r2SCAN predicts that tetragonal Rh5Co in #123 (at 1.5 GPa) (remark: doubtful: a reported test of magnetic order or of stability may not show what is said of it) has a max. atomic spin moment ms of 2.184 Bohr magnetons.